Simulation summary

| crystal | space group | system | method | energy of hydrolysis to H2Se [eV per H₂O] |
|---|---|---|---|---|
| Sc₂Se₃ | #70 | anion: Se | hybrid DFT (HSE06) | -0.44 |